DFT results

[r2SCAN+rVV10] Sr7Bi3O2 [I4/mmm, No. 139]: elastic constant C11 = 76.3 GPa, elastic constant C12 = 27.8 GPa, elastic constant C13 = 32.0 GPa, elastic constant C33 = 42.9 GPa, elastic constant C44 = 25.8 GPa, elastic constant C66 = 33.9 GPa
[r2SCAN+rVV10] In2SiSeS2 [P-1, No. 2]: elastic constant C44 = 9.7 GPa, elastic constant C55 = 12.0 GPa, elastic constant C66 = 5.4 GPa, elastic constant C14 = -0.8 GPa, elastic constant C15 = -8.5 GPa, elastic constant C16 = 2.3 GPa
[r2SCAN] CaTaF7 [P21/m]: elastic constant C44 = 43.6 GPa, elastic constant C55 = 39.5 GPa, elastic constant C66 = 13.1 GPa, elastic constant C15 = -9.5 GPa, elastic constant C25 = 3.5 GPa, elastic constant C35 = 22.3 GPa
[r2SCAN+rVV10] C19H14N2 [P-1]: elastic constant C44 = 4.5 GPa, elastic constant C55 = 8.7 GPa, elastic constant C66 = 5.3 GPa, elastic constant C14 = 1.6 GPa, elastic constant C15 = 7.4 GPa, elastic constant C16 = 7.1 GPa
[r2SCAN+rVV10] EuGeS3 [P-1]: elastic constant C45 = -2.2 GPa, elastic constant C46 = -1.1 GPa, elastic constant C56 = -3.8 GPa
[r2SCAN+U] ZnNiTe3O8 [C2]: elastic constant C46 = 1.6 GPa
[r2SCAN] Co5Si [Cmmm]: elastic constant C44 = 150 GPa, elastic constant C55 = 122 GPa, elastic constant C66 = 152 GPa
[r2SCAN] Tl2TiO3 [Pnma, No. 62]: elastic constant C11 = 50.4 GPa, elastic constant C12 = 15.0 GPa, elastic constant C13 = 9.6 GPa, elastic constant C22 = 52.2 GPa, elastic constant C23 = 17.1 GPa, elastic constant C33 = 46.6 GPa
[r2SCAN] Ca2Cu5Al5 [Pmmm]: elastic constant C44 = 57.3 GPa, elastic constant C55 = 71.4 GPa, elastic constant C66 = 66.6 GPa
[r2SCAN+rVV10] C4H3O2N2I [P21]: elastic constant C46 = 2.5 GPa
[r2SCAN+rVV10] C13H15NO4 [P-1, No. 2]: elastic constant C24 = 1.5 GPa, elastic constant C25 = 1.0 GPa, elastic constant C26 = 4.0 GPa, elastic constant C34 = -0.6 GPa, elastic constant C35 = -4.2 GPa, elastic constant C36 = 2.4 GPa
[r2SCAN+U] Ag2CoAlF7 [P-1, No. 2]: elastic constant C24 = 0.5 GPa, elastic constant C25 = 3.3 GPa, elastic constant C26 = -7.1 GPa, elastic constant C34 = -7.0 GPa, elastic constant C35 = 6.6 GPa, elastic constant C36 = -6.7 GPa
[r2SCAN] ScCuIn [P-62m]: elastic constant C11 = 168 GPa, elastic constant C12 = 48.7 GPa, elastic constant C13 = 79.4 GPa, elastic constant C33 = 105 GPa, elastic constant C44 = 80.5 GPa
[r2SCAN+rVV10] La3MgAlSe7 [P63, No. 173]: elastic constant C11 = 93.9 GPa, elastic constant C12 = 28.6 GPa, elastic constant C13 = 43.6 GPa, elastic constant C33 = 60.5 GPa, elastic constant C44 = 33.1 GPa
[r2SCAN] Ti5Mo [P-1]: elastic constant C11 = 212 GPa, elastic constant C12 = 70.8 GPa, elastic constant C13 = 84.8 GPa, elastic constant C22 = 203 GPa, elastic constant C23 = 115 GPa, elastic constant C33 = 190 GPa
[r2SCAN] EuCrO4(OH) [P21/c, No. 14]: elastic constant C44 = 36.7 GPa, elastic constant C55 = 27.8 GPa, elastic constant C66 = 30.7 GPa, elastic constant C15 = 3.3 GPa, elastic constant C25 = 6.7 GPa, elastic constant C35 = 0.8 GPa
[r2SCAN] Ir2AuSn4 [R-3m, No. 166]: elastic constant C11 = 168 GPa, elastic constant C12 = 106 GPa, elastic constant C13 = 79.8 GPa, elastic constant C33 = 229 GPa, elastic constant C44 = 37.1 GPa, elastic constant C14 = -3.1 GPa
[r2SCAN] WCrRhIr [Pmmm, No. 47]: elastic constant C44 = 233 GPa, elastic constant C55 = 198 GPa, elastic constant C66 = 212 GPa
[r2SCAN] Mg2TeS4 [Fdd2]: elastic constant C44 = 23.4 GPa, elastic constant C55 = 20.3 GPa, elastic constant C66 = 17.5 GPa
[r2SCAN+rVV10] C24H26Cd2N4O10 [P-1, No. 2]: elastic constant C24 = -1.0 GPa, elastic constant C25 = -7.0 GPa, elastic constant C26 = 5.0 GPa, elastic constant C34 = 0.2 GPa, elastic constant C35 = -1.5 GPa, elastic constant C36 = 1.4 GPa
[r2SCAN] Mg2Co3Ga [R-3m, No. 166]: elastic constant C11 = 226 GPa, elastic constant C12 = 77.6 GPa, elastic constant C13 = 53.0 GPa, elastic constant C33 = 236 GPa, elastic constant C44 = 55.3 GPa, elastic constant C14 = 9.7 GPa
[r2SCAN] Zr2RhGe [Pmc21, No. 26]: elastic constant C44 = 51.9 GPa, elastic constant C55 = 91.8 GPa, elastic constant C66 = 76.3 GPa
[r2SCAN] Ta6MoPt [I4/mmm]: elastic constant C11 = 364 GPa, elastic constant C12 = 164 GPa, elastic constant C13 = 179 GPa, elastic constant C33 = 302 GPa, elastic constant C44 = 114 GPa, elastic constant C66 = 73.8 GPa
[r2SCAN+rVV10] Sr5CaBi4 [C2/m]: elastic constant C11 = 35.0 GPa, elastic constant C12 = 26.8 GPa, elastic constant C13 = 7.8 GPa, elastic constant C22 = 54.3 GPa, elastic constant C23 = 18.2 GPa, elastic constant C33 = 70.9 GPa